First-principles data

Task: estimate the r²SCAN result for CaZnGe (Cmcm).
Answer: density of states within about 0.4 eV of the Fermi level 0.229 states/eV per atom and highest zone-centre vibration of the computed cell 240.8 cm⁻¹

Q: What does AM05 give for trigonal W5AlN6 (P3m1)?
A: The density of states within about 0.4 eV of the Fermi level is 0.558 states/eV per atom.

Q: What does mBEEF give for tetragonal BaSr4Mg (P4/mmm)?
A: The density of states within about 0.4 eV of the Fermi level is 1.176 states/eV per atom.

Q: What does optPBE-vdW give for monoclinic In4N2PAs (Cm)?
A: The density of states within about 0.4 eV of the Fermi level is 0.164 states/eV per atom.